First-principles data

Formula & System & Functional & Remark & Result \\
\hline
C on As's site with added H near the interface of Al2O3 on As-terminated In0.5Ga0.5As(001) & 3.8 Å into the In0.5Ga0.5As from interface 1, the upper As-terminated (001) face of In0.5Ga0.5As against Al2O3 & DFT-r2SCAN & one site in one model; one charge is only metastable; the same calculation in HSE06 missed its lab check & (0/-1) charge transition level above the VBM of In0.5Ga0.5As 0.87 eV; (0/-2) charge transition level above the VBM of In0.5Ga0.5As 0.78 eV; (-1/-2) charge transition level above the VBM of In0.5Ga0.5As 0.69 eV \\
Ga_As near the interface of pseudomorphic In0.5Ga0.5As on InP(001) & distance into In0.5Ga0.5As from interface 1: 1.0 Å, first coordination shell of 1 Ga and 3 In & DFT-r2SCAN & one site in one model; one charge is only metastable; the same calculation in HSE06 missed its lab check & (-1/-2) charge transition level above the VBM of In0.5Ga0.5As 0.67 eV \\